{"formula": "NiAs", "sg": "P63/mmc", "case": "on the lattice of MnAs", "xc": "SCAN", "total magnetic moment per atom [μ_B/atom]": 0.01}
{"formula": "RhCo", "sg": "R3̄m", "case": "external pressure of 3 GPa", "xc": "rSCAN", "total magnetic moment per atom [μ_B/atom]": 1.36}
{"formula": "Mo₂Fe₂N", "sg": "P4/mmm", "xc": "DFT-LDA", "total magnetic moment per atom [μ_B/atom]": 0.24}
{"formula": "ordered EuCd₀.₅Zn₀.₅", "sg": "P4/mmm", "xc": "RPBE", "total magnetic moment per atom [μ_B/atom]": 3.58}